According to r²SCAN, L12 LuAl3 (Pm-3m, #221) has an electronic density of states near the Fermi level (within about 0.2 eV) of 0.298 states/eV per atom.
According to LDA, copper gallium disulfide (P3m1, #156) (-3% isotropic strain within the (0001) plane) (remark: doubtful) has an electronic density of states near the Fermi level (within about 0.2 eV) of 0.083 states/eV per atom.
According to PBE+D3(BJ), AuBiNF (P3m1) has an electronic density of states near the Fermi level (within about 0.2 eV) of 0.426 states/eV per atom and a mean Fermi velocity ⟨v_F⟩ of 5.790 10⁵ m/s.
According to PW91, ZrMoN2 (P-6m2, #187) has an electronic density of states near the Fermi level (within about 0.2 eV) of 0.398 states/eV per atom and a mean Fermi velocity ⟨v_F⟩ of 4.396 10⁵ m/s.